DFT-PBEsol predicts that Co3MoPt4W (Cm, no. 8) has an energy of mixing from W2Co3Pt4 and Mo2Co3Pt4 in the C2/m structure of -0.227 meV/atom, a Poisson's ratio (Hill average) of 0.295, a longitudinal speed of sound in a polycrystal of 5.227 km/s, a transverse speed of sound in a polycrystal of 2.820 km/s and an elastic Debye temperature of 393.8 K.

DFT (LDA) gives a neutral Sb vacancy (site 3 of 3) in Ca2RhNi3Sb4 (P-4m2) (30-atom cell, from the pure elements) (remark: doubtful: it includes the strain energy of another functional's geometry) a formation energy of 3.64 eV.

DFT-r2SCAN predicts that AuNiPdZn (Pmmm, no. 47) has a density of 12.66 g/cm³, a mean distance to the nearest neighbour of 2.636 Å, a mean distance from Ni to its 12 nearest neighbours of 2.711 Å and a mean distance from Pd to its 12 nearest neighbours of 2.711 Å.

SCAN gives the (110) facet of OSr2Te (Cmcm, no. 63) (d_slab = 12.2 Å) an ionization energy of 4.51 eV.